DFT results

* CoIn$_{5}$ (I4/mcm): SevenNet-0 (machine-learned potential) elastic stiffness constant C$_{44}$ 7.98 GPa, ν$_{H}$ 0.412, isotropic aggregate V$_{P}$ 3.197 km s⁻¹, polycrystalline transverse sound velocity 1.235 km s⁻¹, Debye temperature Θ$_{D}$ from the average sound velocity 147.8 K
* Na$_{2}$Li$_{2}$SrP$_{2}$ (R$\bar{3}$m): SevenNet-l3i5 (machine-learned potential) elastic stiffness constant C$_{44}$ 24.04 GPa, ν$_{H}$ 0.198, isotropic aggregate V$_{P}$ 5.364 km s⁻¹, polycrystalline transverse sound velocity 3.293 km s⁻¹, Debye temperature Θ$_{D}$ from the average sound velocity 391.1 K
* Ti5TaCo4 (P4/mmm): EAM (force field) elastic stiffness constant C$_{44}$ 86.44 GPa, ν$_{H}$ 0.378, isotropic aggregate V$_{P}$ 4.850 km s⁻¹, polycrystalline transverse sound velocity 2.150 km s⁻¹, Debye temperature Θ$_{D}$ from the average sound velocity 293.3 K
* ScPdGa (P$\bar{6}$m2): MACE-MPA-0 (machine-learned potential) elastic stiffness constant C$_{44}$ 29.61 GPa, ν$_{H}$ 0.350, isotropic aggregate V$_{P}$ 4.394 km s⁻¹, polycrystalline transverse sound velocity 2.110 km s⁻¹, Debye temperature Θ$_{D}$ from the average sound velocity 271.2 K
* Fe$_{3}$Co$_{3}$Ni$_{2}$ (R$\bar{3}$m): EAM (force field) elastic stiffness constant C$_{44}$ 44.94 GPa, ν$_{H}$ 0.349
* IrGa$_{4}$Al (I4/mcm): PET-OMat-S (machine-learned potential) elastic stiffness constant C$_{44}$ 23.33 GPa, ν$_{H}$ 0.311
* NbAu$_{2}$ (I4/mmm): PBEsol elastic stiffness constant C$_{44}$ 80.56 GPa, ν$_{H}$ 0.370, isotropic aggregate V$_{P}$ 4.035 km s⁻¹, polycrystalline transverse sound velocity 1.830 km s⁻¹, Debye temperature Θ$_{D}$ from the average sound velocity 239.2 K
* Ru$_{7}$Ir$_{3}$ (P$\bar{6}$m2): PET-MAD-S 1.6 (machine-learned potential) elastic stiffness constant C$_{44}$ 118.8 GPa, ν$_{H}$ 0.263
* rutile MgF2 (P42/mnm): r2SCAN elastic stiffness constant C$_{44}$ 56.75 GPa, ν$_{H}$ 0.278, isotropic aggregate V$_{P}$ 7.484 km s⁻¹, polycrystalline transverse sound velocity 4.153 km s⁻¹, Debye temperature Θ$_{D}$ from the average sound velocity 622.2 K; vs observed: C44 = 56.5 GPa (single crystal), Poisson's ratio = 0.27, longitudinal speed of sound = 7.41 km/s (rutile, polycrystal, 298 K, ultrasonic pulse), transverse speed of sound = 4.164 km/s (rutile, polycrystal, 298 K, ultrasonic pulse), Debye temperature = 602 K (rutile type, derived from elastic constants)
* NaTl$_{2}$CrCl$_{6}$ (P$\bar{3}$m1): PBEsol elastic stiffness constant C$_{44}$ 3.73 GPa, largest local spin magnetic moment μ$_{spin}$ 2.720 Bohr magnetons, ν$_{H}$ 0.241, isotropic aggregate V$_{P}$ 2.166 km s⁻¹, polycrystalline transverse sound velocity 1.265 km s⁻¹, Debye temperature Θ$_{D}$ from the average sound velocity 137.9 K
* Hf$_{2}$Ti$_{3}$CN$_{4}$ (I4mm): PET-OMat-S (machine-learned potential) elastic stiffness constant C$_{44}$ 132.3 GPa, ν$_{H}$ 0.238, isotropic aggregate V$_{P}$ 7.167 km s⁻¹, polycrystalline transverse sound velocity 4.202 km s⁻¹, Debye temperature Θ$_{D}$ from the average sound velocity 629.3 K
* YAgS$_{2}$ (P$\bar{4}$2$_{1}$m): SevenNet-0 (machine-learned potential) elastic stiffness constant C$_{44}$ 23.89 GPa, ν$_{H}$ 0.320, isotropic aggregate V$_{P}$ 4.426 km s⁻¹, polycrystalline transverse sound velocity 2.278 km s⁻¹, Debye temperature Θ$_{D}$ from the average sound velocity 269.7 K
* Cd$_{4}$ZnSeTe$_{4}$ (R3m): SevenNet-0 (machine-learned potential) elastic stiffness constant C$_{44}$ 9.54 GPa, ν$_{H}$ 0.369, isotropic aggregate V$_{P}$ 3.011 km s⁻¹, polycrystalline transverse sound velocity 1.373 km s⁻¹, Debye temperature Θ$_{D}$ from the average sound velocity 142.6 K
* Y$_{2}$Sc$_{2}$CSn$_{2}$ (I4/mmm): PBEsol elastic stiffness constant C$_{44}$ 32.78 GPa, ν$_{H}$ 0.232, isotropic aggregate V$_{P}$ 5.278 km s⁻¹, polycrystalline transverse sound velocity 3.117 km s⁻¹, Debye temperature Θ$_{D}$ from the average sound velocity 365.1 K
* Si3Ge2Sn (I-4m2): GFN1-xTB (tight binding) elastic stiffness constant C$_{44}$ 37.52 GPa, ν$_{H}$ 0.311, empirical-model Hv 5.061 GPa
* BaCuAsS$_{4}$ (I$\bar{4}$): PET-OMat-S (machine-learned potential) elastic stiffness constant C$_{44}$ 12.33 GPa, ν$_{H}$ 0.324
* sodium yttrium chloride (R$\bar{3}$): PBEsol elastic stiffness constant C$_{44}$ 11.87 GPa, ν$_{H}$ 0.314, isotropic aggregate V$_{P}$ 3.828 km s⁻¹, polycrystalline transverse sound velocity 1.995 km s⁻¹, Debye temperature Θ$_{D}$ from the average sound velocity 223.6 K
* HfMo2N3 (P6322): PET-OMat-S (machine-learned potential) elastic stiffness constant C$_{44}$ 213.5 GPa, ν$_{H}$ 0.268, isotropic aggregate V$_{P}$ 6.927 km s⁻¹, polycrystalline transverse sound velocity 3.900 km s⁻¹, Debye temperature Θ$_{D}$ from the average sound velocity 586.4 K
* Pt$_{3}$Bi$_{4}$Te$_{2}$ (P31m): PET-OMat-S (machine-learned potential) elastic stiffness constant C$_{44}$ 12.22 GPa, ν$_{H}$ 0.304, isotropic aggregate V$_{P}$ 1.951 km s⁻¹, polycrystalline transverse sound velocity 1.035 km s⁻¹, Debye temperature Θ$_{D}$ from the average sound velocity 114.0 K
* BaMgAsH (P4/nmm): PET-OMat-S (machine-learned potential) elastic stiffness constant C$_{44}$ 26.16 GPa, ν$_{H}$ 0.228, isotropic aggregate V$_{P}$ 4.061 km s⁻¹, polycrystalline transverse sound velocity 2.410 km s⁻¹, Debye temperature Θ$_{D}$ from the average sound velocity 277.1 K
* Cs$_{2}$PdH$_{4}$ (I4/mmm): SevenNet-l3i5 (machine-learned potential) elastic stiffness constant C$_{44}$ 3.32 GPa, ν$_{H}$ 0.322, isotropic aggregate V$_{P}$ 2.138 km s⁻¹, polycrystalline transverse sound velocity 1.096 km s⁻¹, Debye temperature Θ$_{D}$ from the average sound velocity 122.6 K
* In5P4Sb (I-4): MACE-MPA-0 (machine-learned potential) elastic stiffness constant C$_{44}$ 34.72 GPa, maximum phonon frequency at Γ (simulation cell) 315.3 cm-1, ν$_{H}$ 0.319, empirical-model Hv 3.824 GPa, isotropic aggregate V$_{P}$ 4.441 km s⁻¹, polycrystalline transverse sound velocity 2.289 km s⁻¹
* HgZn$_{2}$Te$_{3}$ (I$\bar{4}$m2): Stillinger-Weber (force field) elastic stiffness constant C$_{44}$ 19.49 GPa, ν$_{H}$ 0.337, isotropic aggregate V$_{P}$ 3.308 km s⁻¹, polycrystalline transverse sound velocity 1.640 km s⁻¹, Debye temperature Θ$_{D}$ from the average sound velocity 176.3 K
* Co4PdPt4Ni4 (I4/m): PET-OMat-S (machine-learned potential) elastic stiffness constant C$_{44}$ 113.4 GPa, maximum phonon frequency at Γ (simulation cell) 242.9 cm-1, excess enthalpy over a mechanical mixture of I4/m Co$_{4}$Pt$_{5}$Ni$_{4}$ and I4/m Co$_{4}$Pd$_{5}$Ni$_{4}$ -12.96 meV per atom, ν$_{H}$ 0.307, isotropic aggregate V$_{P}$ 4.673 km s⁻¹, polycrystalline transverse sound velocity 2.468 km s⁻¹